First-principles data

formula & symmetry & system & functional & remark & result \\
\hline
Au8Ag & I4/mmm, tetragonal & (110)-oriented surface, 18.3 Å thick & EAM (force field) & - & E_surf 1.11 J/m² \\
PdCuSn & I4/mmm, tetragonal & (001)-oriented surface, 13.5 Å thick & PBEsol+DMFT & - & largest local d moment surviving at long times in the paramagnet 0.010 μB; largest instantaneous d-electron local moment 0.649 μB; mass enhancement m*/m 1.003 \\
Hf3Zr3GaBi2 & P-62m, hexagonal & - & LDA & - & calculated bandgap 0.00 eV \\
Ti4Ta4W3 & C2/m, monoclinic & - & EAM (force field) & without LO-TO splitting & highest-frequency Γ mode without LO–TO splitting 275 cm^-1 \\
AgGaSeSO8 & Cm, monoclinic & - & PBEsol & doubtful: the cell is unstable against strain in DFT & bulk modulus 45 GPa \\
MnPd8 & I4/mmm, tetragonal & (100)-oriented surface, 8.2 Å thick & PBEsol & - & work function Φ 4.82 eV \\
Ag3In4Sn & P3m1, trigonal & Ga incorporated on the In sublattice (GaIn) (next to 3 Ag and 9 In), substitution level 1/16 & r2SCAN & doubtful & DOS near E_F (about ±0.4 eV) 0.357 states/eV per atom \\
Ga7AlP6As2 & Cmm2 & Sn substituting for As, 1 in 4 & r2SCAN & - & lattice constant a 7.785 Å; unit-cell parameter b 7.793 Å; unit cell dimension c 11.19 Å; ⟨d⟩ from the doped site to its 4 NNs 2.569 Å; relative change in mean atomic volume 1.562 % \\
LiCN (lithium cyanide) & Pnma, orthorhombic & (110)-oriented surface, 10.1 Å thick & LAK & - & calculated minimum vertical band gap 5.882 eV \\
Rh3Cu7 & C2/m, monoclinic & (110)-oriented surface, 10.5 Å thick & r2SCAN & - & E_surf 2.04 J/m² \\
Y5IrZn4 & P4/mmm, tetragonal & - & PBEsol & - & calculated bandgap 0.00 eV \\
1T-titanium disulfide & P-3m1, trigonal & Fe incorporated on the Ti sublattice (FeTi), doped with 25% iron & rVV10 & doubtful: the moment doesn't fit the electron count, so bands are partly filled on this k-mesh & DOS near E_F (about ±0.4 eV) 0.455 states/eV per atom; near-E_F spin polarization -47.28 %; total spin moment per cell 1.853 μB; largest on-site spin moment 1.628 μB \\
Pd2Ag5 & P-1, triclinic & neutral vacant Ag site (VAg) (next to 8 Ag and 4 Pd), Ag-rich environment, 28 atoms per supercell & PBEsol & - & defect formation energy 1.28 eV \\
Ti3Nb2Ru5 & P4/mmm, tetragonal & (101)-oriented surface, 9.0 Å thick & HSE06 & - & work function Φ 3.88 eV \\
Mg4NbPd5 & P4/mmm, tetragonal & (101)-oriented surface, 8.7 Å thick & PET-MAD-S 1.6 (machine-learned potential) & - & E_surf 1.66 J/m² \\
Y3ZnN & Pnma, orthorhombic & - & PBEsol & doubtful: the average over energy may be far from the value at the Fermi level itself, and can even change the other way & DOS near E_F (about ±0.4 eV) 0.416 states/eV per atom \\
In2AlNP2 & Imm2, orthorhombic & (010)-oriented surface, 9.8 Å thick & LDA & - & work function Φ 4.73 eV \\
ZrNbV2Ge2 & P4mm, tetragonal & Cr incorporated on the Nb sublattice (Cr_Nb), substitution level 1/4 & PBEsol & - & substitution energy 1.78 eV \\
TiVSi4 & C2/m, monoclinic & - & r2SCAN & - & cell volume per atom 13.5 A^3/atom \\
CsMnBiCl6 & P312, trigonal & neutral Cs interstitial (Cs_i), 27 atoms/cell & PBEsol+DMFT & - & largest local d moment surviving at long times in the paramagnet 4.856 μB; largest instantaneous d-electron local moment 4.870 μB \\
NbSn3S8 & - & Zr incorporated on the Nb sublattice (ZrNb) in a sheet, substitution level 1/4 & rev-vdW-DF2 & - & calculated width of the largest electronic gap close to E_F 0.277 eV; calculated electronic gap between occupied and empty levels 0.000 eV \\
CuGeAsS & R3m, rhombohedral & (11-20)-oriented surface, 7.6 Å thick & LDA & doubtful: it includes the strain energy of another functional's geometry & E_surf 0.80 J/m² \\
Sc2Ru12P7 & P-6, hexagonal & neutral vacant Sc site (VSc) (15-fold site), 42 atoms/cell & r2SCAN & - & average outward displacement of the defect's nearest neighbors 0.001 Å; maximum host-atom displacement 0.044 Å \\
SrAl2S4 (strontium thioaluminate) & Cccm, orthorhombic & - & vdW-DF2 & - & cell volume per atom 25.2 A^3/atom \\
AgZn4 & C2/m & - & MACE-MPA-0 (machine-learned potential) & - & formation enthalpy -0.01 eV/atom \\
IrNi3B2 & C2/m & (001) surface, 12.0 Å film & r2SCAN+rVV10 & - & DOS near E_F (about ±0.2 eV) 0.550 states/eV per atom \\
YRhAl5 & P4/mmm, tetragonal & Cd incorporated on the Al sublattice (CdAl) (12-fold site), doped with 10% cadmium & LDA & - & DOS near E_F (about ±0.4 eV) 0.283 states/eV per atom \\
CdSn4Se5 & I4/mmm, tetragonal & (001)-oriented surface, 14.7 Å thick & HSE06 & - & calculated bandgap 0.00 eV \\
Fe3Co2 & P4/mmm & (110) surface, 7.9 Å film & GAM & - & magnetic moment 2.43 Bohr magnetons per atom \\
WB2 (tungsten diboride) & R-3m, rhombohedral & neutral B interstitial (B_i), B-rich environment, 36 atoms per supercell & r2SCAN & - & defect formation energy 1.72 eV \\
MgCu2O4 & Imma & neutral Li interstitial, 28-atom cell & r2SCAN & - & DOS near E_F (about ±0.4 eV) 0.234 states/eV per atom; near-E_F spin polarization -54.46 %; total spin moment per cell 4.999 μB; largest on-site spin moment 0.974 μB \\
Sr3Ta2TiO9 & P-3m1, trigonal & neutral vacant Sr site (VSr) (site 1 of 2), 45 atoms/cell & LDA & - & DOS near E_F (about ±0.4 eV) 0.199 states/eV per atom \\